* CaHBO3 (P21/c), +2% biaxial strain in the (001) plane, other dimensions held: RPBE+D3 theoretical band gap 5.07 eV
* TlAlSb2 (P-4m2, tetragonal): DFT-PBEsol bulk modulus 44 GPa
* ordered Sn0.2Si0.3Ge0.5 (Cm, monoclinic), +1.2% biaxial strain in the (100) plane: PET-OMAD-S (machine-learned potential) energy relative to the unstrained cell 2.667 meV/atom, mean in-plane stress, positive in tension 1.471 GPa
* ordered Cd0.5Zn0.5Sc2O4 (F-43m, cubic): SevenNet-0 (machine-learned potential) bulk modulus 139 GPa
* ZnCl2 (zinc(II) chloride), two-dimensional crystal: DFT (LDA) electron affinity 3.22 eV
* CuCl2 (copper dichloride), two-dimensional crystal, +2% biaxial strain in its plane: DFT-r2SCAN electron affinity 6.35 eV
* TiWO5 (I4mm, tetragonal), on the lattice of SnWO5: DFT-r2SCAN (remark: doubtful) mean electron effective mass 0.44 m_e
* Ga5AlN6 (R3, rhombohedral): DFT-r2SCAN lowest optical phonon at the zone centre (negative if imaginary) 150.1 cm⁻¹, mean electronic relative permittivity 5.180, long-wavelength refractive index (mean over directions) 2.276, birefringence (extraordinary less ordinary index) 0.035
* Ti3Al3C5 (P6_3/mmc, hexagonal), +2% biaxial strain in the (0001) plane: DFT-r2SCAN lattice constant a 3.277 Å, lattice constant c 25.95 Å, density 3.917 g/cm³, mean distance to the nearest neighbour 2.079 Å, shortest distance from Al to its first shell of neighbours 1.892 Å, longest distance from Al to its first shell of neighbours 2.019 Å
* wurtzite-stannite AZTS: DFT-PBEsol shear modulus (Hill average) 18.87 GPa, Young's modulus (Hill average) 51.58 GPa, energy relative to the I-4 structure 10.76 meV/atom, Poisson's ratio (Hill average) 0.367, longitudinal speed of sound in a polycrystal 4.268 km/s
* Mg2OsH6 (Fm-3m, cubic), +1% biaxial strain in the (111) plane: SevenNet-0 (machine-learned potential) volume 8.4 Å³/atom
* MoSiC2 (P3m1), +1% biaxial strain in the (10-10) plane: DFT-r2SCAN volume 11.8 Å³/atom
* ordered SnS1.75Se0.25 (P3m1, trigonal): HSE06@PBE theoretical band gap 1.42 eV
* SnGeO4 (P-421m), +4.5% shear strain between [001] and [110]: DFT-PBEsol mean distance to the nearest neighbour 1.923 Å, shortest distance from O to its first shell of neighbours 1.874 Å, longest distance from O to its first shell of neighbours 2.088 Å
* HfWO4 (P4/mmm), +1.5% uniaxial strain along [001]: DFT-PBEsol volume 10.3 Å³/atom
* InSb3Se3Te3, two-dimensional crystal: rVV10 (remark: doubtful) ionization energy 5.40 eV